{"compound": "PtSi₅C₅Sn", "space_group": "#156", "method": "MACE-MPA-0 (machine-learned potential)", "bulk modulus [GPa]": 166}